Q: What does r2SCAN meta-GGA give for K₂VO(SeO₄)₂ [Cc]?
A: The calculated E_gap is 1.3 eV.